Calculated properties

HSE06 without dispersion (on r2SCAN+U+rVV10's structures) run on Ag3Co3MnO8 in P2/m, monoclinic, scheme: MBD-FI, parts: layers finished: E_exf (HSE06, no dispersion) = -6.6 meV/Å²